First-principles data

crystal & space group & case & theory & ionization energy (HSE06) [eV] & hybrid-functional (HSE06) electron affinity at the most stable facet [eV] \\
\hline
NiSeO4 & Cmcm & (112) surface & HSE06, as a correction to r2SCAN+U+rVV10 & 9.20 & 4.73 \\